Simulation summary

Li$_{2}$TlI$_{2}$Cl (I$\bar{4}$2m); hybrid DFT (HSE06); volume: 31.6 Å³/atom
Bi2Te2O7 (C2/m); DFT (r2SCAN); volume: 16.7 Å³/atom
IrNi$_{2}$ (I4/mmm); DFT (r2SCAN); volume: 11.8 Å³/atom
Pb$_{2}$SnMgTeS$_{3}$ (P$\bar{1}$); PET-OMAD-S (machine-learned potential); volume: 25.1 Å³/atom
TiHfZrTaSe$_{8}$ (P2/m); rVV10; volume: 24.3 Å³/atom
BeZn$_{4}$Te$_{5}$ (I$\bar{4}$); SevenNet-l3i5 (machine-learned potential); volume: 28.2 Å³/atom
Sr$_{2}$SnO$_{4}$ (Cmce); DFT (PBEsol); volume: 14.8 Å³/atom
LaCoC (P2$_{1}$/c); DFT (r2SCAN); volume: 15.6 Å³/atom
TaRh$_{4}$Al$_{5}$ (P4/mmm); DFT (r2SCAN); volume: 13.9 Å³/atom
Ru$_{2}$Rh$_{2}$Co$_{3}$ (Cm); DFT (PBEsol); volume: 12.4 Å³/atom
Mo3IrPtAl3 (P3); DFT (PBEsol); volume: 14.9 Å³/atom
RuIrCuAl (P4mm); MACE-MPA-0 (machine-learned potential); volume: 13.4 Å³/atom